When neutral antisite Ge on the Sn sublattice in SnGe7Si2 [#8] (supercell of 40 atoms) is calculated with r2SCAN meta-GGA, the electronic density of states near the Fermi level (within about 0.4 eV) is 0.031 states/eV per atom. When a neutral interstitial H atom in TaNbN [#157] (supercell of 27 atoms) is calculated with LAK, the electronic density of states near the Fermi level (within about 0.4 eV) is 0.375 states/eV per atom.